First-principles data

Within PBEsol, N at the C position (N(C)) in Si₂CGe in Pmm2 (1 out of 8) is found to have an energy of substitution of -0.95 eV.

Within MACE-MPA-0 (machine-learned potential), Hf at the Zr position (Hf(Zr)) in Ta₂ZrC₃ in P3̄m1 (1 out of 4) is found to have an energy of substitution of -0.28 eV.

Within PBEsol, Ga at the Ge position (Ga(Ge)) (site 1 of 4) in Sn₃Ge₄SeTe₆ in Cm (1 out of 12) (remark: doubtful) is found to have an energy of substitution of -0.08 eV.

Within rev-vdW-DF2, As at the Te position (As(Te)) (site 1 of 6) in ordered WSe₀.₅Te₁.₅ in Pm (1 out of 12) (remark: doubtful: it includes the strain energy of another functional's geometry) is found to have an energy of substitution of 0.56 eV.

Within LDA, Br at the Te position (Br(Te)) in LiSbTe₂ in P4̄2₁m (1 out of 16) (remark: doubtful: it includes the strain energy of another functional's geometry) is found to have an energy of substitution of -1.05 eV.

Within r²SCAN, Mn at the Si position (Mn(Si)) (next to 4 Si) in Si₅C₃ in P4̄3m (1 out of 20) is found to have an energy of substitution of 2.47 eV.

Within SevenNet-l3i5 (machine-learned potential), vanadium at the Ta position in ordered Ta₀.₅Nb₀.₅C in R3̄m (1 out of 7) is found to have an energy of substitution of 0.52 eV.

Within LDA, Mg at the Ti position (Mg(Ti)) in D019 trititanium aluminide (1-in-18 doping, with -2.25% equibiaxial strain parallel to (0001)) (remark: doubtful: it includes the strain energy of another functional's geometry) is found to have an energy of substitution of 1.00 eV.

Te at the Sb position (Te(Sb)) in Zn₂CaSb₂ in P3̄m1 (1 out of 12) was studied in PBEsol, where its energy of substitution equals -0.13 eV.

Within MACE-MPA-0 (machine-learned potential), Sb at the Si position (Sb(Si)) in Mn₂SmSi₂ in I4/mmm (1 out of 10) is found to have an energy of substitution of 1.04 eV.

N substituting for B in LaB6 in Pm-3m (1 in 24) was studied in WC (remark: doubtful: it includes the strain energy of another functional's geometry), where its energy of substitution equals 1.86 eV.

Within PBE, Al at the Ge position (Al(Ge)) (site 1 of 2) in SnGe₂Si₃N₈ in Pm (1 out of 4) (remark: doubtful: it includes the strain energy of another functional's geometry) is found to have an energy of substitution of -1.62 eV.

Within PBEsol, Co at the In position (Co(In)) in ordered Sc₀.₅In₀.₅N in P4/mmm (1 out of 8) is found to have an energy of substitution of 0.87 eV.

Within PET-OMat-S (machine-learned potential), Hf at the Sc position (Hf(Sc)) (site 1 of 2) in ordered Sc₀.₅Al₀.₅N in P3̄m1 (1 out of 12) is found to have an energy of substitution of -0.08 eV.

Within MACE-MPA-0 (machine-learned potential), Pd substituting for Cu in Cu3Pt in Pm-3m (1 in 24) is found to have an energy of substitution of 0.09 eV.

P at the Si position (P(Si)) in Si₄C₃Ge in P4̄3m (1 out of 32) was studied in r²SCAN (remark: doubtful), where its energy of substitution equals 0.42 eV.

V substituting for Cr in W2MoCrN4 in P-3m1 (1 in 4) was studied in vdW-DF-cx (remark: doubtful: it includes the strain energy of another functional's geometry), where its energy of substitution equals -1.30 eV.

Within PBE, Mg at the Ca position (Mg(Ca)) in GaCaN in P4/nmm (1 out of 8) (remark: doubtful) is found to have an energy of substitution of 1.21 eV.

Within PET-MAD-S 1.6 (machine-learned potential), In at the Sn position (In(Sn)) in ordered Sn₀.₅Ge₀.₅ in R3̄m (1 out of 14) is found to have an energy of substitution of -0.04 eV.

Si substituting for Al in InAlN2 in P3m1 (1 in 9) was studied in PET-OMat-S (machine-learned potential), where its energy of substitution equals 1.11 eV.

Se at the Cl position (Se(Cl)) in Ba₂F₂BrCl in P4mm (1 out of 4) was studied in PBE+D3(BJ) (remark: doubtful: it includes the strain energy of another functional's geometry), where its energy of substitution equals 3.43 eV.

In at the Sn position (In(Sn)) in dolomite-type SrB₂SnO₆ (1 out of 4) was studied in r2SCAN+rVV10, where its energy of substitution equals 2.48 eV.

Within revPBE, Pd at the Au position (Pd(Au)) in Al₃AuLa in I4mm (1 out of 5) (remark: doubtful: it includes the strain energy of another functional's geometry) is found to have an energy of substitution of -0.27 eV.

La substituting for Ca in CaMg2 in P63/mmc (1 in 12) was studied in PET-MAD-S 1.6 (machine-learned potential), where its energy of substitution equals -0.24 eV.

Within PBEsol, Ta at the Mo position (Ta(Mo)) in Mo₃WZrHf in R3m (1 out of 12) is found to have an energy of substitution of 0.05 eV.

Within r2SCAN+rVV10, Ti at the Sc position (Ti(Sc)) (site 1 of 2) in Sc₃Y₂N₅ in C2/m (1 out of 9) (remark: doubtful: it includes the strain energy of another functional's geometry) is found to have an energy of substitution of 0.59 eV.

Within PBEsol, In at the Al position (In(Al)) (next to 9 Al and 5 Ru) in Al₃Ru₂ in I4/mmm (1 out of 27) is found to have an energy of substitution of 1.82 eV.

F at the O position (F(O)) in quartz (silicon(IV) oxide) in P3₂21 (1 out of 18) was studied in PBEsol, where its energy of substitution equals 2.73 eV.

Al at the Si position (Al(Si)) in MoGeSi in I4mm (1 out of 9) was studied in MACE-MPA-0 (machine-learned potential), where its energy of substitution equals 0.02 eV.

Ru substituting for Co in CoNiSi4 in R-3m (1 in 4) was studied in revPBE, where its energy of substitution equals 0.73 eV.

As substituting for O in HfO2 in P-3m1 (1 in 18) was studied in SevenNet-0+D3(BJ) (machine-learned potential), where its energy of substitution equals 5.84 eV.

Co at the Ni position (Co(Ni)) in NiPtSi₂ in Pmc2₁ (1 out of 8) was studied in PBE, where its energy of substitution equals -0.28 eV.